PBEsol predicts that Ge substituting for Al in CoAl2S4 (I41/amd) (1 in 8) (remark: not the ground state) has a net spin magnetization integrated over the cell of 11 Bohr magnetons and a maximum local spin moment of 2.061 Bohr magnetons.

LDA predicts that an Al substitutional on W in rhombohedral Ba3W2O9 (R-3c) (substitution level 1/4) has a net spin magnetization integrated over the cell of 3 Bohr magnetons and a maximum local spin moment of 0.530 Bohr magnetons.

N12 gives a Mn substitutional on Cd in stannite-type Cu2CdSnTe4 (substitution level 1/4) (remark: doubtful: the moment doesn't fit the electron count, so bands are partly filled on this k-mesh) a net spin magnetization integrated over the cell of 4.892 Bohr magnetons and a maximum local spin moment of 4.039 Bohr magnetons.

r2SCAN predicts that a Zn substitutional on Tl (9-fold site) in tetragonal GdTl9Te6 (I4/m) (substitution level 1/18) (remark: doubtful) has a net spin magnetization integrated over the cell of 14.75 Bohr magnetons and a maximum local spin moment of 7.067 Bohr magnetons.

HSE06 predicts that a Hf substitutional on Yb in tetragonal ytterbium vanadate (I41/amd) (substitution level 1/6) (remark: doubtful: a missing or small moment may come from starting with too little spin, or none; 4f moments left out) has a net spin magnetization integrated over the cell of 0.029 Bohr magnetons and a maximum local spin moment of 0.015 Bohr magnetons.

LDA predicts that a neutral vacancy on the Sc sublattice (9-fold site) in tetragonal Sc2V2GeSi (P4mm) (24-atom simulation cell) (remark: doubtful) has a net spin magnetization integrated over the cell of 0.000 Bohr magnetons.

r2SCAN+rVV10 predicts that a neutral Ca vacancy (site 2 of 2) in Ca2MnSnSe4 (P2/m) (32-atom cell) (remark: doubtful: the moment doesn't fit the electron count, so bands are partly filled on this k-mesh) has a net spin magnetization integrated over the cell of 18.25 Bohr magnetons and a maximum local spin moment of 4.619 Bohr magnetons.

DD-r2SCANH gives a Be substitutional on Ge in monoclinic Ag2GeS3 (Cm) (substitution level 1/6) (remark: doubtful) a net spin magnetization integrated over the cell of 2 Bohr magnetons.